DFT results

| crystal | space group | system | functional | theoretical band gap [eV] |
|---|---|---|---|---|
| Cd2V2O7 | No. 12 | (001) plane strained biaxially by -1.2% | GGA-PBE | 2.37 |
| CaHfNi4Si4 | No. 12 | under uniaxial strain of +2% in the [100] direction | PW91 | 0.00 |